DFT results

Task: estimate the PET-OMAD-S (machine-learned potential) result for Nb₄SiC₂P (#187).
Answer: volume per atom 13.5 Å3/atom

Q: What does rev-vdW-DF2 give for 4H-SnS2 (P63mc) (-2.4% uniaxial strain along [11-20])?
A: The strain energy is 5.004 meV/atom and the tension-positive uniaxial stress is -2.871 GPa.

Task: estimate the hybrid DFT (HSE06) result for TiTa2Nb3 (P4/mmm) (+3% uniaxial strain along [110]).
Answer: softest optical mode frequency at q = 0 (negative if unstable) 28.34 1/cm

Task: estimate the PET-OMAD-S+D3(BJ) (machine-learned potential) result for Mg6ZrTe8 (Fm-3m).
Answer: volume per atom 25.6 Å3/atom

Q: What does DFT (PBEsol) give for indium gallium aluminum phosphide (InGa₄Al₂P₇) (#160) (remark: doubtful)?
A: The mean clamped-ion dielectric constant is 10.04, the mean phonon thermal conductivity κph at a temperature of 300 K is 31.01 W/m·K, the lattice thermal conductivity perpendicular to the c axis at room temperature is 36.69 W/m·K, the lattice thermal conductivity κL along c at room temperature is 19.67 W/m·K, the average lattice thermal conductivity of the isotopically pure crystal at room temperature is 31.84 W/m·K and the n∞ (orientational average) is 3.168.

Q: What does HSE06+D3(BJ) give for 1T-HfTe₂ (#164)?
A: The volume per atom is 28.1 Å3/atom.

Q: What does DFT (r2SCAN) give for palladium platinum bromide (PdPtBr₆) (#148) (same cell size and shape as NiPtBr₆) (remark: doubtful: a missing or small moment may come from starting with too little spin, or none)?
A: The D(E) averaged from about 0.2 eV below to about 0.2 eV above EF is 0.764 states/eV per atom.

Task: estimate the PET-MAD-S 1.6 (machine-learned potential) result for GaAl₂PAs₂ (#119) (under uniaxial strain of +1% in the [001] direction).
Answer: volume per atom 22.2 Å3/atom

In experiments on unstrained SrFeO3 (perovskite, Pm-3m), the ordered moment is 2.7 μB (for Fe, 77 K, helical spin structure).
Q: What does r2SCAN+rVV10 give for cubic perovskite SrFeO₃ (#221) (under uniaxial strain of +4.5% in the [001] direction)?
A: The D(E) averaged from about 0.2 eV below to about 0.2 eV above EF is 0.161 states/eV per atom, the spin polarization P close to the Fermi level is 21.67 %, the largest on-site spin moment is 3.380 μ_B, the strain energy is 12.66 meV/atom and the tension-positive uniaxial stress is 8.194 GPa.

Task: estimate the TM result for Ti3Pt2Ga (P4/mmm).
Answer: D(E) averaged from about 0.2 eV below to about 0.2 eV above EF 0.973 states/eV per atom

Q: What does BEEF-vdW give for NiCN₂ (#187) (16 GPa)?
A: The largest on-site spin moment is 1.187 μ_B.

Task: estimate the DFT (r2SCAN) result for CsVOBr₃Cl (#1) (remark: doubtful).
Answer: directional harmonic mean hole mass ⟨1/mh*⟩⁻¹ 2.821 m0

Q: What does OFR2 give for tantalum titanium tungsten carbide (Ta₂TiWC₃) (#160)?
A: The D(E) averaged from about 0.2 eV below to about 0.2 eV above EF is 0.485 states/eV per atom.

Task: estimate the DFT (PBEsol) result for scandium indium gallium nitride (Sc₂In₂GaN₅) (#166).
Answer: incompressibility 200 GPa

Task: estimate the DFT (PBEsol) result for SrScAs (P4/nmm).
Answer: E_form -0.93 eV/atom

Task: estimate the PET-MAD-S 1.6 (machine-learned potential) result for ordered Ta₀.₅Nb₀.₅Bi (#25) (biaxial ε∥ = +1%, (010) plane).
Answer: strain energy 2.234 meV/atom and average of the two in-plane principal stresses (tension taken as positive) 1.544 GPa